{"compound": "amorphous Si₃N₄ film surface with NH₂ and NH site densities of 4.3 and 4.3 nm⁻², respectively", "system": "tetrakis(dimethylamido)hafnium adsorbed on a full inhibitor layer of benzotriazole (bound by benzotriazole + NH2* → C6H4N3* + NH3; 3.4 per nm²), 1.16 nm² supercell", "method": "transition-state theory on HSE06-D3(BJ)//r2SCAN+rVV10", "remark": "not checked against measurements; one patch of a glass that a learned potential made; the slab has a lower form; with estimated vibrations", "log10(k_des/s⁻¹) for molecular desorption at 150 °C": 11.5, "log10(k_des/s⁻¹) for molecular desorption at 250 °C": 13.0}
{"compound": "clean TiN(100)", "system": "bis(tert-butylimido)bis(dimethylamido)molybdenum adsorbed on a full inhibitor layer of acetylacetone (enol) (bound by Hacac → C5H7O2* + ½ H2; 3.4 per nm²), 1.78 nm² supercell", "method": "transition-state theory on rev-vdW-DF2//r2SCAN+rVV10", "remark": "not checked against measurements; its electronic state is in doubt; with estimated vibrations", "log10(k_des/s⁻¹) for molecular desorption at 150 °C": 12.9}
{"compound": "clean (110) surface of tungsten", "system": "(cyclopentadienyl)tris(dimethylamido)hafnium adsorbed on a full inhibitor layer of butanal (bound by butanal → C4H7O* + ½ H2; 4.0 per nm²), 1.48 nm² supercell", "method": "transition-state theory on optB88-vdW//r2SCAN+rVV10", "remark": "not checked against measurements; with estimated vibrations", "log10(k_des/s⁻¹) for molecular desorption at 150 °C": 10.3, "log10(k_des/s⁻¹) for molecular desorption at 250 °C": 12.0}
{"compound": "amorphous SiO₂ surface bearing 4.1 OH groups per nm²", "system": "diethylzinc adsorbed on a full inhibitor layer of (dimethylamino)trimethylsilane (bound by SiMe3(NMe2) + H* → SiC3H9* + C2H7N; 2.8 per nm²), 1.45 nm² supercell", "method": "transition-state theory on rev-vdW-DF2//r2SCAN+rVV10", "remark": "not checked against measurements; one patch of a glass that a learned potential made; the slab has a lower form; with estimated vibrations", "log10(k_des/s⁻¹) for molecular desorption at 150 °C": 12.9}